Task: estimate the r²SCAN ΔSCF on r²SCAN+rVV10 geometries result for a surface Ir atom (bonded to 9 Ir, and to Cl and Hf of the adsorbate; 0.1 Å above the adsorbate-free surface's top heavy atom) beside intact adsorbed HfCl4 on clean Ir(111) surface (adsorbed at a surface density of 0.98 × 10¹⁴ per cm²) (remark: its lab check passed, but had no case like this).
Answer: binding energy Eb of the iridium 4f7/2 level with respect to the Fermi energy after calibration to one experimental line 60.51 eV, Ir 4f7/2 core-level shift with respect to the substrate line -0.30 eV, initial-state contribution to the Ir 4f7/2 core-level shift relative to the substrate peak -0.34 eV and ΔBE_final(Ir 4f7/2) vs. substrate peak 0.04 eV